Computed values

Q: What does r2SCAN meta-GGA give for BaIrSb2 (space group Cmcm)?
A: The shear modulus μ is 33 GPa and the Young's modulus of elasticity is 85 GPa.